Relaxed structures from a DFT study of Zn2SnO4 (P4122) with Ce on 12.5% of the Sn sites (1.5×10²¹ cm⁻³); periodic array of neutral dopants, at the undoped r2SCAN lattice

They can include metastable forms, forms that only their symmetry keeps from distorting, and reference structures, such as a clean host or a free molecule. Many lattices were held, and may come from another functional.

A doped cell (1 Ce, 32 O, 7 Sn and 16 Zn atoms), relaxed in r2SCAN on the undoped crystal's lattice:
56
Lattice="6.133 6.133 0 -6.133 6.133 0 0 6.133 8.6148" pbc="T T T"
Ce -3.067 7.426 -0.001
Zn 0.02 7.531 0.022
Sn 3.065 7.55 0
O -1.586 2.906 0.077
O -1.411 6.054 0.093
O 4.561 6.192 0.059
O -1.483 9.113 0.12
Zn 1.54 4.581 1.068
Zn 1.512 10.637 1.109
O -0.047 1.575 2.094
Sn -1.436 3.073 2.14
O -0.044 7.714 2.117
O 3.208 7.715 2.07
Zn -1.378 12.275 2.148
O -0.046 4.55 2.233
O -2.932 4.573 2.222
Zn -1.311 6.14 2.216
O -2.885 7.708 2.222
Sn -1.429 9.213 2.188
O -2.939 10.685 2.24
O -0.066 10.717 2.249
Zn 1.578 7.696 3.247
Zn -4.587 7.706 3.268
O 4.548 9.344 4.203
O -1.575 12.223 4.236
Zn -0.003 4.707 4.31
O -1.55 6.06 4.278
O 1.544 6.06 4.337
O -1.574 9.365 4.257
Sn -3.07 10.845 4.314
Sn 3.063 10.845 4.301
Zn -0.004 10.918 4.308
O -4.553 9.344 4.413
O 1.567 9.364 4.359
O 1.569 12.222 4.38
Zn -1.552 13.84 5.348
Zn -1.581 7.696 5.369
Zn 1.308 6.139 6.402
O 2.878 7.707 6.392
Sn 1.423 9.213 6.428
O -6.091 10.683 6.384
O -3.206 10.707 6.393
O 0.059 10.717 6.367
O 2.934 10.684 6.375
O 0.039 7.713 6.499
Zn 1.372 12.274 6.468
O 0.041 13.841 6.522
O 2.921 13.847 6.546
Sn 1.431 15.338 6.476
Zn -1.518 10.637 7.507
Zn 4.586 10.713 7.549
O 1.48 9.113 8.495
O -4.725 12.188 8.525
O 1.582 15.172 8.539
Zn -0.022 7.529 8.596
O 1.569 12.324 8.557
